DFT results

Crystal, System, Method, Remark, Result
rearranged form of amorphous Si3N4 with NH2 and NH, "recoil ejection of NH2 from the surface, kick along the outward normal to the group NH2 as a whole, which has 1 N-Si bond to the surface and whose N lies 0.75 Å below the highest atom, 1.16 nm² cell at 0 K", r2SCAN molecular dynamics, not checked against measurements; a learned potential made the glass, outward kinetic energy left to the NH2 once it has escaped (estimated after a recoil of 6.206 eV) 0.30 eV; outward kinetic energy left to the NH2 once it has escaped (estimated after a recoil of 7.251 eV) 1.49 eV
"aminated monoclinic HfO2(001), with 3.8 bridging NH2 and 3.8 bridging OH per nm²", "recoil ejection of NH2 from the surface, whole NH₂ group kicked along the outward surface normal, 2 N–Hf bonds to the surface, group's N atom 0.82 Å below the topmost atom, 1.06 nm² cell, 0 K", r2SCAN molecular dynamics, not checked against measurements, outward kinetic energy left to the NH2 once it has escaped (estimated after a recoil of 5.858 eV) 0.07 eV; outward kinetic energy left to the NH2 once it has escaped (estimated after a recoil of 6.304 eV) 0.54 eV; outward kinetic energy left to the NH2 once it has escaped (estimated after a recoil of 7.311 eV) 1.45 eV